r2SCAN predicts that Ca5Ge3O in I4/mcm, No. 140 has a density of 3.28 g/cm³, an energy above competing phases of 99 meV/atom, a cohesive energy of 3.97 eV/atom and a states at Fermi level of 0.10 per eV per atom.

Measurements on Rh (ccp, Fm-3m) find a density of 12.41 g/cm³ (293 K). Measurements on Rh (fcc, Fm-3m) find a cohesive energy of 556.5 kJ/mol (atomisation enthalpy at 298 K). r2SCAN+rVV10 predicts that Rh in Fm-3m (no spin) has a density of 12.58 g/cm³, a cohesive energy of 5.82 eV/atom and a states at Fermi level of 1.221 per eV per atom.